Mn-Ru-Al compound MnRuAl₂ (Fm3̄m) | OFR2 | heat of formation: -0.48 eV per atom
Zr3Cu3Zn14 (Im-3) | r²SCAN | heat of formation: -0.24 eV per atom
Ca₁₆Si₃BiSbTe₇ (P1) | r²SCAN | heat of formation: -1.30 eV per atom
lead copper platinum oxide (PbCu₅Pt₂O₁₂) (Pn3̄) | r²SCAN | heat of formation: -0.70 eV per atom
AcO (P3m1) | r2SCAN+rVV10 | heat of formation: -3.02 eV per atom
Sr-Ca-Pt compound Sr₃CaPt₂ (C2/m) | r²SCAN | heat of formation: -0.72 eV per atom
CeNi₁₆Si₇O₃₂ (P4̄3m) | r2SCAN+U | heat of formation: -2.06 eV per atom
ruthenium iridium boride (RuIr₂B₂) (P6₃/mmc) | r²SCAN | heat of formation: -0.23 eV per atom